First-principles data

| Formula | Case | Functional | Remark | Thermodynamic charge-state transition energy (0/-1) measured from the valence band top of amorphous In3GaZn2O8 [eV] |
|---|---|---|---|---|
| substitutional carbon (C_O) with additional hydrogen near the a-HfO2/a-In3GaZn2O8 heterointerface | at a depth of 2.5 Å in amorphous In3GaZn2O8 from interface 1 | HISS | one site in one model; a metastable level in HSE06; the glass itself may hold the carrier; the same calculation in HSE06 missed its lab check | 2.22 |
| interstitial O near the a-Al2O3/a-In3GaZn2O8 interface | 2.5 Å into the amorphous In3GaZn2O8 from interface 2, bonded to 1 Ga + 2 In + 1 Zn at charge +1, bonded to 3 In + 1 Zn at charge -2 | r²SCAN | one site in one model; one charge is only metastable; the glass itself may hold the carrier; not converged with the cell's size; the same calculation in HSE06 missed its lab check | 1.45 |